Calculated properties

Co2AuSn [P4/mmm] was studied in LDA, where its volume equals 13.7 A^3/atom.
Ni<sub>4</sub>Pt<sub>5</sub>Rh [P4/mmm] was studied in MACE-MPA-0 (machine-learned potential) (remark: without LO-TO splitting), where its ω<sub>max</sub>(Γ) equals 227 cm^-1.